Simulation summary

HSE06 (partly with r2SCAN force constants) + T-matrix and Boltzmann transport gives Sb at the Zn position in wurtzite zinc oxide (charge +1, defect conc. 1E20 cm-3, w/o free-carrier scattering) (remark: the same calculation in r2SCAN missed its lab check on dopants that give free carriers; the defect's scattering is probably a little low; the longest shear waves are probably too slow) an average phonon-defect scattering rate at 0.5 THz of 0.69 ns⁻¹ and an average phonon-defect scattering rate at 1 THz of 15 ns⁻¹.

PBE0-D3(BJ)//ωB97X-D3(BJ) gives the gas-phase MoO<sub>2</sub>F<sub>2</sub> + SiH<sub>3</sub> abstraction product complex before separation into MoO<sub>2</sub>F and SiH<sub>3</sub>F (spin-1/2 state) (remark: not checked against measurements) a H<sub>rel</sub> (298 K, separated reactants as zero) of -107.8 kJ mol⁻¹.

LAK on r2SCAN geometries predicts that an O atom (bonded to 3 In; 2.87 Å from the defect) at an O vacancy (charge 0; the missing O was bonded to 2 In and 1 Ga; nearest metals In at 1.7 Å, In at 1.8 Å, Ga at 2.4 Å, In at 3.0 Å and Ga at 3.4 Å) in amorphous indium gallium zinc oxide with an atomic ratio of In:Ga:Zn = 3:2:1 (remark: such values missed their lab check; a learned potential made the glass) has a ¹⁷O NMR quadrupolar coupling parameter C_Q of 4.24 MHz.

harmonic transition-state theory on RPBE//rev-vdW-DF2 predicts that the surface reaction CHCCHCHCCH_ads → CHCCHCHCC_ads + H_ads on single-crystal Ru(10-11) has a log10(k<sub>f</sub>/s⁻¹) at 200 °C of 7.1, a log10(k<sub>f</sub>/s⁻¹) at 300 °C of 8.1, a log10(k<sub>f</sub>/s⁻¹) at 400 °C of 8.8, a common logarithm of the rate constant of the back reaction in s⁻¹ per site, at 300 °C and unit coverages of 5.2 and a log10 of the reactive sticking probability at 300 °C of 0.0.

RPBE//rev-vdW-DF2 predicts that SiHF<sub>2</sub>(a) → SiF<sub>2</sub>(a) + H(a) on the Si-terminated (112) face of the tetragonal polymorph of WSi<sub>2</sub> has a transition-state energy relative to the adsorbed reactant of 0.72 eV.

ωB97M-V/SMD//B3LYP-D4 predicts that the oxidative reaction between the HO<sub>2</sub>⁻ ion and the Si–H bond of SiH<sub>2</sub>(GeH<sub>3</sub>)–H (model cluster for SiGe) in aqueous medium (3 additional explicit water molecules, 1 M etchant, stepwise oxidation) (remark: this method missed its lab check) has a free energy of the pre-reaction complex with respect to the isolated reactants at 25 °C of 17.3 kJ mol⁻¹, an activation free energy from the separated reactants to the first transition state (Si–O bond formation) at 25 °C of 32.4 kJ mol⁻¹, a Gibbs free energy of the intermediate (adduct) relative to the separated reactants at 25 °C of 12.4 kJ mol⁻¹ and a product-complex free energy at 25 °C, referenced to the free reactants of -417.0 kJ mol⁻¹.

B2GP-PLYP-D3(BJ)//ωB97X-D3(BJ) gives gaseous RhCp(CO)(CNMe) (name: carbonyl(cyclopentadienyl)(methyl isocyanide)rhodium) (remark: not checked against measurements) a VIE of 6.81 eV, an adiabatic IP of 6.69 eV, an adiabatic electron affinity E<sub>ea</sub> of 0.12 eV and a vertical detachment energy of the anion of 1.17 eV.

a collision-limit estimate on ωB97M(2)//PBE0-D3(BJ) predicts that the gas-phase reaction Mo(C2H4)(CO)5 → Mo(C2H4)(CO)4 + CO (remark: not checked against measurements) has a log10 of an upper bound on the high-pressure rate constant in s⁻¹ at 200 °C of 1.8, a log10 of an upper bound on the high-pressure rate constant in s⁻¹ at 300 °C of 4.7 and a log10 of an upper bound on the high-pressure rate constant in s⁻¹ at 400 °C of 6.7.